Simulation summary

## 2H-WS<sub>2</sub> (P63/mmc) substitutionally doped with arsenic to 7.7×10²⁰ cm⁻³ (2.08% of the sulfur sites), periodically doped bulk layered solid, neutral dopants, cell held at the pristine r2SCAN+rVV10 size and shape, no spin-orbit interaction
r²SCAN on r²SCAN+rVV10 geometries results
remark: not checked against measurements
number of free holes contributed by each dopant atom: 1